Mg2 S1 Te3 Zn2 [Pmm2] | HSE06@PBE | calculated band gap 1.94 eV
Sr2ScNbO6 [P4/mmm] | PBEsol | calculated band gap 0.82 eV
C (carbon), sheet, -1.2% equibiaxial in-plane strain | HSE06 | calculated band gap 0.00 eV
YAlO3 (yttrium orthoaluminate) [R32] | HSE06@PBE | calculated band gap 6.07 eV